Relaxed structures from a DFT study of a free-standing (100) film of 6 cation layers cut from rutile (P42/mnm) GeO2; 2×2 cell, with 5 H2O taken up on each face per 51 Å² cell

They can include metastable forms, forms that only their symmetry keeps from distorting, and reference structures, such as a clean host or a free molecule. Many lattices were held, and may come from another functional. Learned potentials proposed many of the starting structures, and made any amorphous part.

A film (24 Ge, 20 H and 58 O atoms), relaxed in r2SCAN+rVV10:
102
Lattice="5.7493 0 0 0 8.8083 0 0 0 33.2" pbc="T T F"
H 1.234 5.959 6.999
O 1.117 5.179 7.549
H 1.846 5.22 8.207
H 0.142 5.49 8.908
H 2.289 1.253 9.2
H 5.205 1.253 9.171
H 3.629 5.712 9.402
O 3.1 1.249 9.727
O 0.243 1.271 9.73
O 2.705 5.626 9.699
O 5.459 5.701 9.772
H 3.906 2.542 10.092
H 1.005 2.581 10.054
H 1.762 6.955 10.092
H 4.752 6.975 10.076
O 1.278 3.546 10.199
O 4.171 3.505 10.228
O 1.561 7.925 10.208
O 4.454 7.943 10.211
Ge 0.083 0.025 11.087
Ge 2.961 0.005 11.078
Ge 2.774 4.406 11.084
Ge 5.646 4.424 11.088
O 1.372 5.262 11.948
O 1.489 0.848 11.957
O 4.359 0.857 11.956
O 4.242 5.245 11.974
O 2.835 3.052 12.429
O 5.72 3.053 12.43
O 0.015 7.457 12.428
O 2.893 7.456 12.425
Ge 1.422 2.199 13.298
Ge 4.297 2.203 13.295
Ge 1.434 6.607 13.295
Ge 4.309 6.604 13.298
O 2.87 1.354 14.158
O 5.743 1.352 14.158
O 2.86 5.76 14.16
O 5.74 5.758 14.158
O 1.423 3.553 14.637
O 4.297 3.555 14.634
O 1.436 7.96 14.634
O 4.31 7.958 14.635
Ge 2.871 0.001 15.496
Ge 5.745 0.001 15.496
Ge 2.862 4.406 15.496
Ge 5.737 4.405 15.496
O 1.431 0.853 16.355
O 4.305 0.853 16.356
O 1.427 5.256 16.357
O 4.303 5.257 16.355
O 2.863 3.055 16.837
O 5.737 3.055 16.836
O 2.871 7.459 16.835
O 5.746 7.46 16.837
Ge 1.425 2.204 17.696
Ge 4.299 2.203 17.696
Ge 1.435 6.608 17.696
Ge 4.309 6.608 17.696
O 2.86 1.354 18.558
O 5.736 1.352 18.556
O 2.873 5.756 18.555
O 5.747 5.758 18.558
O 1.425 3.557 19.034
O 4.301 3.555 19.035
O 1.435 7.963 19.033
O 4.305 7.961 19.034
Ge 2.861 0.001 19.897
Ge 2.873 4.402 19.894
Ge 5.746 4.406 19.897
Ge 5.735 8.807 19.894
O 1.402 0.85 20.768
O 4.28 0.852 20.764
O 1.459 5.254 20.763
O 4.324 5.255 20.762
O 2.805 3.05 21.236
O 5.685 3.059 21.237
O 0.052 7.448 21.219
O 2.923 7.464 21.245
Ge 1.334 2.207 22.115
Ge 4.212 2.228 22.106
Ge 1.521 6.609 22.108
Ge 4.398 6.626 22.105
O 2.733 1.319 22.986
O 5.589 1.337 22.982
O 0.123 5.708 22.965
O 3.016 5.749 22.994
H 2.532 0.35 23.101
H 5.291 0.37 23.118
H 0.386 4.744 23.101
H 3.287 4.784 23.139
O 4.582 7.903 23.423
O 1.194 3.451 23.466
O 4.051 3.474 23.462
O 1.586 7.829 23.493
H 0.662 7.914 23.789
H 2.002 3.453 23.996
H 4.837 3.455 24.023
H 4.147 7.692 24.285
H 2.438 7.418 24.984
O 3.164 7.375 25.646
H 3.039 8.15 26.201

A film (24 Ge, 20 H and 58 O atoms), relaxed in r2SCAN+rVV10:
102
Lattice="5.7493 0 0 0 8.8083 0 0 0 32.9" pbc="T T F"
H 1.023 4.175 7.012
O 1.122 5.113 7.199
H 1.851 5.161 7.855
H 0.154 5.483 8.535
H 0.779 0.934 8.72
H 3.622 0.915 8.703
H 3.631 5.712 9.009
O 2.715 5.627 9.326
O 0.15 1.298 9.357
O 3.004 1.272 9.354
O 5.486 5.718 9.403
H 1.07 2.564 9.732
H 1.696 6.973 9.722
H 4.717 6.991 9.708
H 3.995 2.539 9.751
O 1.304 3.542 9.844
O 1.531 7.945 9.837
O 4.427 7.957 9.84
O 4.202 3.513 9.863
Ge 0.066 0.049 10.722
Ge 2.944 0.026 10.717
Ge 2.791 4.414 10.712
Ge 5.664 4.439 10.716
O 1.496 0.863 11.596
O 4.365 0.873 11.595
O 1.387 5.274 11.579
O 4.255 5.259 11.603
O 2.85 3.064 12.063
O 5.733 3.066 12.065
O 0.016 7.472 12.055
O 2.894 7.471 12.053
Ge 1.435 2.216 12.936
Ge 4.311 2.221 12.934
Ge 1.439 6.62 12.923
Ge 4.315 6.617 12.926
O 0.005 1.368 13.795
O 2.881 1.371 13.795
O 2.868 5.776 13.79
O 5.747 5.773 13.789
O 1.434 3.57 14.272
O 4.307 3.572 14.27
O 1.443 7.974 14.265
O 4.317 7.972 14.266
Ge 0.004 0.013 15.129
Ge 2.879 0.014 15.129
Ge 2.871 4.423 15.131
Ge 5.747 4.422 15.13
O 1.44 0.866 15.99
O 4.314 0.866 15.99
O 1.436 5.273 15.991
O 4.312 5.274 15.989
O 2.872 3.07 16.472
O 5.746 3.07 16.471
O 0.005 7.474 16.472
O 2.879 7.473 16.47
Ge 1.434 2.217 17.33
Ge 4.309 2.216 17.33
Ge 1.443 6.623 17.332
Ge 4.316 6.622 17.332
O 2.87 1.368 18.193
O 5.745 1.367 18.192
O 0.007 5.772 18.193
O 2.881 5.77 18.191
O 1.434 3.571 18.67
O 4.31 3.569 18.67
O 1.444 7.977 18.67
O 4.315 7.975 18.67
Ge 2.871 0.016 19.534
Ge 5.745 0.014 19.53
Ge 0.006 4.42 19.532
Ge 2.881 4.416 19.53
O 1.412 0.866 20.403
O 4.289 0.867 20.4
O 1.468 5.27 20.398
O 4.333 5.271 20.397
O 2.815 3.065 20.872
O 5.695 3.073 20.873
O 0.061 7.466 20.857
O 2.933 7.48 20.881
Ge 4.221 2.243 21.741
Ge 1.531 6.623 21.744
Ge 4.407 6.642 21.74
Ge 1.343 2.221 21.75
O 2.744 1.334 22.62
O 5.599 1.352 22.618
O 0.133 5.722 22.6
O 3.025 5.762 22.625
H 2.546 0.365 22.742
H 0.398 4.758 22.735
H 5.303 0.386 22.759
H 3.301 4.797 22.772
O 1.203 3.467 23.1
O 4.059 3.491 23.096
O 1.602 7.84 23.132
O 4.59 7.915 23.064
H 0.679 7.928 23.43
H 2.015 3.48 23.624
H 4.843 3.475 23.66
H 4.167 7.682 23.925
H 2.457 7.35 24.607
O 3.182 7.267 25.266
H 3.037 7.984 25.888

A film (24 Ge, 20 H and 58 O atoms), relaxed in r2SCAN+rVV10:
102
Lattice="5.7493 0 0 0 8.8083 0 0 0 33.3" pbc="T T F"
H 1.598 1.399 7.004
O 1.739 0.674 7.617
H 1.014 0.752 8.277
H 2.726 1.076 8.962
H 3.41 5.673 9.223
H 0.576 5.674 9.253
H 4.99 1.317 9.455
O 0.163 1.231 9.754
O 3.152 1.306 9.823
O 2.626 5.69 9.787
O 5.517 5.666 9.784
H 1.111 2.563 10.141
H 3.868 2.584 10.126
H 1.863 6.995 10.11
H 4.709 6.957 10.149
O 1.309 3.533 10.259
O 4.165 3.55 10.263
O 4.445 7.921 10.284
O 1.588 7.96 10.257
Ge 0.094 0.012 11.14
Ge 2.97 0.031 11.142
Ge 2.787 4.44 11.14
Ge 5.659 4.418 11.132
O 1.496 0.868 12.003
O 4.374 0.853 12.027
O 1.38 5.262 12.01
O 4.26 5.27 12.01
O 2.854 3.063 12.479
O 5.726 3.062 12.476
O 0.033 7.465 12.482
O 2.898 7.467 12.483
Ge 1.435 2.213 13.347
Ge 4.309 2.211 13.35
Ge 4.32 6.617 13.348
Ge 1.447 6.613 13.351
O 0.009 1.367 14.211
O 2.879 1.365 14.21
O 2.875 5.767 14.21
O 5.748 5.768 14.21
O 1.434 3.566 14.685
O 4.309 3.565 14.686
O 1.446 7.968 14.687
O 4.322 7.97 14.685
Ge 0.008 0.011 15.546
Ge 2.882 0.01 15.546
Ge 2.873 4.414 15.547
Ge 5.748 4.415 15.547
O 1.445 0.862 16.406
O 4.319 0.862 16.405
O 1.436 5.266 16.406
O 4.311 5.266 16.406
O 0.004 3.064 16.885
O 2.879 3.065 16.887
O 0.001 7.469 16.886
O 2.876 7.468 16.886
Ge 1.443 2.212 17.744
Ge 4.318 2.212 17.745
Ge 1.436 6.617 17.745
Ge 4.311 6.617 17.745
O 0.009 1.362 18.603
O 2.882 1.363 18.606
O 2.872 5.766 18.605
O 5.746 5.768 18.607
O 1.442 3.566 19.081
O 4.322 3.564 19.084
O 1.437 7.97 19.083
O 4.31 7.97 19.082
Ge 0.007 0.009 19.941
Ge 2.882 0.011 19.946
Ge 0 4.416 19.944
Ge 2.873 4.411 19.939
O 1.457 0.862 20.811
O 4.341 0.866 20.806
O 1.42 5.266 20.81
O 4.289 5.262 20.812
O 0.066 3.076 21.296
O 2.931 3.058 21.272
O 2.823 7.472 21.283
O 5.694 7.466 21.279
Ge 1.519 2.222 22.157
Ge 4.394 2.228 22.153
Ge 1.347 6.632 22.153
Ge 4.228 6.625 22.155
O 0.119 1.342 23.029
O 3.004 1.308 23.009
O 5.621 5.722 23.018
O 2.742 5.751 23.024
H 5.387 4.749 23.143
H 2.541 4.782 23.097
H 3.275 0.345 23.151
H 0.376 0.378 23.172
O 4.397 3.494 23.489
O 1.19 7.877 23.504
O 4.08 7.868 23.508
O 1.655 3.428 23.565
H 2.544 3.251 23.928
H 1.973 7.858 24.069
H 4.873 7.858 24.06
H 4.788 3.143 24.323
H 0.752 3.031 25.031
O 0.056 2.845 25.7
H 0.075 3.598 26.296
